First-principles data

## amorphous form of InGaZnO4, O atom (bonded to 2 In, 1 Ga and 1 Zn; 3.69 Å from the defect) at an O vacancy (charge 0; the missing O was bonded to 2 In and 1 Ga; nearest metals In at 1.4 Å, Ga at 1.7 Å, In at 2.2 Å, Ga at 3.7 Å and Ga at 3.7 Å)
r2SCAN meta-GGA results
remark: not checked against measurements; a learned potential made the glass; with the core hole its sign may differ
initial-state O 1s binding-energy shift (relative to its element's mean in the defect-free film): 0.44 eV
initial-state O 1s binding-energy shift (relative to the same atom without the defect): 0.07 eV